Calculated properties

PBEsol gives Sr₄Pd₃Au₅Sn₂Ge₆ (No. 42) a formation energy from the elements of -0.6 eV atom⁻¹.